Simulation summary

Q: What does PBEsol ΔSCF on r²SCAN+rVV10 geometries give for a surface Hf atom (bonded to 6 O and H; 1.0 Å below the adsorbate-free surface's top heavy atom) beside reacted SiHMe3 (split into C3H9Si (on Hf and O) and H (on Hf)) on bare, unpassivated (001) surface of the monoclinic polymorph of HfO2 (coverage 0.95 × 10¹⁴ cm⁻²) (remark: its lab check passed, but had no case like this; the surface is metastable, as it has a lower form; its calibration, in a metal, may not carry over; other products may be lower; less sure for a transition metal in a compound)?
A: The Hf 4f7/2 core-level binding energy (CLBE, from the surface's pre-adsorption vacuum level, aligned to one measured peak) is 21.52 eV.